Q: What does r2SCAN+rVV10 give for HCHO over Ru(0001) partly covered by a (2×2) O adlayer of one-quarter monolayer in hcp threefold hollows (intact molecule, surface coverage 0.99 nm^-2)?
A: The net Bader charge on the adsorbate is -0.57 e and the work function change on adsorption is -0.10 eV.

Q: What does CCSD(T)//ωB97X-D3(BJ) give for gaseous HfCpF (name: (cyclopentadienyl)fluorohafnium) (remark: not checked against measurements)?
A: The adiabatic ionization energy is 6.53 eV, the vertical electron affinity is 0.67 eV, the adiabatic electron affinity is 0.71 eV and the anion vertical detachment energy is 0.72 eV.

Q: What does ωB97M-V//ωB97X-D3(BJ) give for Co(CO)(NO)(PF₃) → Co(CO)(NO) + PF₃ (gas phase) (remark: not checked against measurements; spin-contaminated)?
A: The bond dissociation energy at 0 K is 1.14 eV.

Q: What does scalar-relativistic LDA give for a single gas-phase pair of neutral K and Co atoms (energies in the center-of-mass system, collision at zero impact parameter, lowest state found) (remark: not checked against measurements)?
A: The distance of closest approach (at 1000 eV) is 0.4957 Å and the distance of closest approach (at 3000 eV) is 0.3311 Å.

Q: What does r2SCAN+rVV10 give for monoclinic ZrO₂, space group P21/c, doped with lutetium (6.25% of cation sites) and containing 1.56% compensating oxygen vacancies (film constrained in plane to the (001) net of the polar phase, biaxially strained by +2%, own lowest-energy orientation, alloy modeled by one Zr₃₀Lu₂O₆₃ SQS) (remark: not checked against measurements)?
A: The mean static permittivity (at fixed strain) is 19.2, the static permittivity normal to the film (at fixed strain, with its long axis in the film's plane and its twofold axis in the film's plane) is 21.6, the mean optical permittivity is 4.78, the lowest principal static permittivity (at fixed strain) is 16.3, the middle principal static permittivity (at fixed strain) is 19.6 and the highest principal static permittivity (at fixed strain) is 21.6.

Q: What does r²SCAN give for an O atom (bonded to 4 In; 3.88 Å from the defect) at an O vacancy holding one H (charge -1; as H on metal; the missing O was bonded to 3 In and 1 Zn; nearest metals Ga at 1.7 Å, In at 1.7 Å, In at 2.5 Å, In at 2.9 Å and Zn at 3.2 Å) in amorphous In-Ga-Zn-O (In:Ga:Zn = 4:1:1) (remark: not checked against measurements; a learned potential made the glass; metals trap two of the electrons, and in HSE06 such forms are almost never as stable as charge +1; without the cell's charged background, about 0.2 eV higher per unit of positive charge; with the core hole its sign may differ)?
A: The initial-state O 1s binding-energy shift (relative to its element's mean in the defect-free film) is -0.15 eV and the initial-state O 1s binding-energy shift (relative to the same atom without the defect) is -0.18 eV.

Q: What does r²SCAN give for substitutional Si on Al sites at the Al₃Sc(111)/O-terminated α-quartz SiO₂(0001) coincidence interface (solute replacing Al, d = 3.1 Å from the interface plane, solute density 1/0.87 nm⁻², coincidence cell 3:4, twist 30°, ε(SiO₂) = 1.7%, 1.7%) (remark: not checked against measurements; an idealized interface, with no sites tried inside the SiO2; the partner has distorted; a lower structure may exist)?
A: The segregation energy from a substitutional site in bulk Al3Sc (negative if bound) is -0.27 eV.

Q: What does r2SCAN+rVV10 with PBEsol's Born charges and ε∞ give for perovskite-type SrTiO₃ in which hafnium replaces 1 of the titanium atoms in 4 formula units ((111) film at -2% biaxial strain, space group P1, pseudocubic axes a ≤ b ≤ c, single domain at 0 K and fixed strain) (remark: this method missed its lab check; for one orientation of the dopants; seems to include a switch that may be irreversible; the cell is polar, so this may be a frozen ferroelectric's response; r2SCAN+rVV10 missed a lab check of how strain shifts anatase's soft mode; omits the quantum motion that keeps real SrTiO3 non-polar)?
A: The polarization induced by 1 MV/cm (normal to the film, in the softer sense) is 24.09 μC/cm² and the energy density stored at 1 MV/cm (normal to the film, in the softer sense) is 3.66 J/cm³.